Computed values

compound	space group	case	functional	remark	result
La<sub>0.75</sub>Gd<sub>1.25</sub>O<sub>3</sub>	Ia-3, no. 206	randomly substituted solid solution	DFT-r2SCAN	-	energy of formation -3.69 eV/atom
triclinic PtSi<sub>3</sub>As<sub>2</sub>	P1, no. 1	germanium substituting for arsenic (Ge<sub>As</sub>), 1a position (0.44, 0.69, 0.31), optimal growth conditions for forming this defect	r2SCAN with HSE06 band edges	-	formation energy with Fermi level in mid gap 0.49 eV
hexagonal PbRbIO<sub>6</sub>	P6<sub>3</sub>22, no. 182	(10-12) facet, O termination above O and 2 O	DFT-r2SCAN	-	surface energy 0.60 J/m2
rhombohedral ordered In<sub>0.5</sub>Ga<sub>0.5</sub>O	R-3m, no. 166	(01-12) facet, O termination above InGa	DFT-r2SCAN	-	outer atoms move out from slab middle (O) 0.00 Å
Ba2HfO4	I4/mmm	Cl on O's site, site 4e at 0 0 0.16	DFT-HSE06	-	transition level above valence band (+1/0) 4.85 eV; transition level below conduction band (+1/0) 0.00 eV
zinc-blende GaAs	F-43m	O on As's site next to Te on As's site	DFT-r2SCAN	the host may rearrange around O_As–Te_As(0); the host may rearrange around O_As(-1)	binding energy (positive if they attract) (O_As(-1) + Te_As(+1) → O_As–Te_As(0)) 0.84 eV
cubic Mn<sub>7</sub>SrO<sub>12</sub>	Im-3, no. 204	-	DFT-r2SCAN	-	net moment 1.35 μB/atom
Ge3SiO8	P3221	Al on Ge's site, site 3a at 0.27 0 2/3	r2SCAN with HSE06 band edges	further charges may be stable	unpaired electrons (charge 0) 1; unpaired electrons (charge -1) 0.00
monoclinic CdAg<sub>2</sub>SiTe<sub>2</sub>Se<sub>2</sub>	C2, no. 5	indium substituting for cadmium (In<sub>Cd</sub>)	DD-RSH-CAM	further charges may be stable	transition level above valence band (+1/-1) 1.38 eV; transition level below conduction band (+1/-1) 0.21 eV
cubic Sc<sub>4</sub>C<sub>3</sub>	I-43d, no. 220	zirconium substituting for scandium (Zr<sub>Sc</sub>)	r2SCAN with HSE06 band edges	further charges may be stable	transition level above valence band (+1/0) 1.01 eV; transition level below conduction band (+1/0) 0.00 eV
tetragonal La<sub>2</sub>SrS<sub>2</sub>F<sub>4</sub>	I4/mmm, no. 139	chlorine substituting for sulfur (Cl<sub>S</sub>)	DFT-HSE06	further charges may be stable	transition level above valence band (+1/0) 2.70 eV; transition level below conduction band (+1/0) 0.04 eV
hexagonal SnCuY<sub>3</sub>S<sub>7</sub>	P6<sub>3</sub>, no. 173	(10-10) facet, half a plane of Cu termination above S, from the bulk band edges	DFT-r2SCAN	-	electron affinity 4.15 eV
Si	-	carbon interstitial paired with gallium on a lattice site (C<sub>i</sub>–Ga<sub>Si</sub>)	DFT-r2SCAN	-	transition level above valence band (0/-1) 0.55 eV
V<sub>3</sub>Ge<sub>0.25</sub>As<sub>0.75</sub>	Pm-3n, no. 223	randomly substituted solid solution	DFT-r2SCAN	-	volume 13.1 Å³/atom
farringtonite Mg3(PO4)2	P21/c	(001) surface, ending in half a plane of Mg over O	DFT-r2SCAN	-	outer atoms move out from slab middle (Mg) -0.72 Å
diamond (C)	-	germanium on a lattice site paired with boron on a lattice site (Ge<sub>C</sub>–B<sub>C</sub>)	DFT-r2SCAN	-	transition level above valence band (+1/0) 0.07 eV; transition level above valence band (0/-1) 1.15 eV
monoclinic Cu<sub>2</sub>GeSe<sub>3</sub>	Cc, no. 9	germanium on the copper site (Ge<sub>Cu</sub>), 4a position (0.01, 0.25, 0.5), optimal growth conditions for forming this defect	r2SCAN with HSE06 band edges	further charges may be stable	formation energy with Fermi level in mid gap 1.25 eV
CaCrAlO<sub>4</sub>	Pnma, no. 62	randomly substituted solid solution	r2SCAN+U	-	mean nearest neighbour distances (Cr–O) 2.00 Å; mean nearest neighbour distances (Al–O) 1.95 Å
tetragonal Ga<sub>5</sub>CoU	P4/mmm, no. 123	(001) facet, half a plane of Co termination above 2 Ga	DFT-r2SCAN	-	tensile surface stress averaged over directions -0.9 N/m
tetragonal AlInMgTe<sub>4</sub>	I-4, no. 82	magnesium on the indium site (Mg<sub>In</sub>)	r2SCAN+rVV10 with HSE06 band edges	further charges may be stable	emission width at 300 K (electron capture at charge 0) 0.37 eV
rhombohedral InZnAsTe	R3m, no. 160	(11-20) facet, InZnAsTe termination above InZnAsTe	r2SCAN+rVV10	-	tensile surface stress averaged over directions 0.4 N/m
FeSi-type MnSi	-	(100) facet, MnSi termination above MnSi	DFT-r2SCAN	-	work function 4.38 eV
orthorhombic GaLaOS<sub>2</sub>	Pbcm, no. 57	-	r2SCAN with HSE06 band edges	only lower bounds	p type limit above valence band 0.28 eV; n type limit below conduction band 0.82 eV
AlSnSbO6	P-31c	interstitial H, in the growth that favours it most	r2SCAN with HSE06 band edges	-	formation energy with Fermi level in mid gap -0.67 eV